DFT results

Crystal & Symmetry & System & Method & Result \\
\hline
trigonal ordered MoPtS$_{2.5}$Te$_{1.5}$ & P3m1 & - & optB88-vdW & calculated band gap 0.00 eV \\
orthorhombic VNiSi & Pnma & - & r2SCAN & density of states within about 0.4 eV of the Fermi level 0.723 states/eV per atom; shear modulus (Hill average) 100.3 GPa; Young's modulus (Hill average) 260.2 GPa; Poisson's ratio (Hill average) 0.297; longitudinal speed of sound in a polycrystal 7.383 km/s; transverse speed of sound in a polycrystal 3.966 km/s \\
dry ice (carbon dioxide) & - & at a pressure of 1.5 GPa & HSE06+D3 & mean electron mass 0.70 electron masses \\
orthorhombic CoPtNi$_{2}$Si$_{4}$ & Amm2 & Amm2 ordering, 60% unlike pairs & HSE06 & calculated band gap 0.00 eV \\
monoclinic In$_{3}$PAsSb & Pm & uniaxially strained by -2.4% along [100] & SOGGA & reflectance at 589 nm 40.67 %; refractive index at 589 nm 3.897; refractive index at 193 nm 0.867; extinction coefficient at 193 nm 2.219 \\
trigonal barium nitride (Ba$_{3}$N$_{2}$) & P-3m1 & - & LDA & density of states within about 0.2 eV of the Fermi level 0.654 states/eV per atom \\
C7H7BrO4 & P-1 & - & HSE06+D3 & volume 10.7 Å³ per atom \\
orthorhombic Ca$_{3}$MgZn$_{3}$ & Imm2 & - & SOGGA11 & density of states within about 0.2 eV of the Fermi level 0.712 states/eV per atom \\